First-principles data

Formula; Space group; System; Functional; Electron affinity [eV]
ordered Sc0.2In0.8N; Cm; (010) slab, 5.3 Å thin film; DFT-r2SCAN; 4.02